Within r2SCAN+rVV10, the band of the symmetric Si-C stretch of CH3 bonded to Si (mixed with the symmetric Si-O stretch of O bonded to two Si; one mode per cell) at the reacting site before the step O-SiMe3* + ZrCp(NMe2)3 → O-Zr(C5H5)(NMe2)2* + SiMe3(NMe2) (earlier: SiMe3(NMe2) binds at O-H and loses NMe2 as HNMe2) on OH-terminated α-cristobalite SiO2(101) with 4.9 single Si-OH groups per nm² (in-plane cell area of 1.6 nm²) (remark: such values missed their lab check in r2SCAN+rVV10; less sure, as it couples to atoms that were held) is found to have a band position (harmonic approximation) of 600 cm^-1 and a harmonic vibrational frequency upon H-to-D isotopic substitution of 545 cm^-1.

The band of the antisymmetric deformation of SiH3 bonded to Si (2 modes per cell) at the reacting site after the step SiH3Cl(g) → SiH3* + Cl* (at the two atoms of one dimer (bare Si and bare Si)) on otherwise H-terminated Si(001)-2×1 (in-plane cell area of 2.4 nm²) was studied in r2SCAN+rVV10 (remark: the product may have lower forms), where its ω_harm (intensity-weighted mean) equals 936 cm^-1 and its harmonic vibrational frequency upon H-to-D isotopic substitution equals 670 cm^-1.